First-principles data

* a-InGaZnO4 at a low density of 4.75 g/cm³, In atom (bonded to 5 O; 3.90 Å from the defect) at an O vacancy holding one H (charge -1; as H on metal; the missing O was bonded to 1 Ga and 3 Zn; nearest metals Ga at 1.7 Å, Zn at 1.8 Å, Zn at 2.1 Å, Ga at 3.7 Å and In at 3.7 Å): DFT (r2SCAN) (remark: such values missed their lab check, which had only other elements; a learned potential made the glass; it may ionize in a larger cell; metals trap two of the electrons, and in HSE06 such forms are almost never as stable as charge +1) ¹¹⁵In quadrupole coupling C_Q (eQV_zz/h) -267 MHz, quadrupole asymmetry parameter η 0.64
* a-In-Ga-O (cation ratio In:Ga = 3:1), In atom (bonded to 6 O; 3.41 Å from the defect) at an O vacancy holding one H (charge -1; as H on metal; the missing O was bonded to 2 In and 1 Ga; nearest metals In at 2.0 Å, In at 2.0 Å, In at 3.4 Å, In at 3.4 Å and In at 3.5 Å): HSE06 on r2SCAN geometries (remark: such values missed their lab check, which had only other elements; a learned potential made the glass; metals trap two of the electrons, and in HSE06 such forms are almost never as stable as charge +1) ¹¹⁵In quadrupole coupling C_Q (eQV_zz/h) 332 MHz
* amorphous indium gallium zinc oxide with an atomic ratio of In:Ga:Zn = 2:1:1, In atom (bonded to 6 O; 3.96 Å from the defect) at interstitial H (charge -1; as H on metal; nearest metals In at 1.9 Å, In at 2.0 Å, Ga at 3.2 Å, Ga at 3.3 Å and In at 3.3 Å): LAK on r2SCAN geometries (remark: such values missed their lab check, which had only other elements; a learned potential made the glass; usually not the lowest form at this charge) ¹¹⁵In quadrupole coupling C_Q (eQV_zz/h) -191 MHz
* non-crystalline In2O3, In atom (bonded to 6 O at 2.10 to 2.59 Å), pristine structure from quench run 3: HSE06 on r2SCAN geometries (remark: such values missed their lab check, which had only other elements; a learned potential made the glass) ¹¹⁵In quadrupole coupling C_Q (eQV_zz/h) -273 MHz